First-principles data

Si: silicon with 1 H added and 2 Si removed, in charge state −1, structure 51ef01; PBEsol; ΔE vs. initial structure: -1.20 eV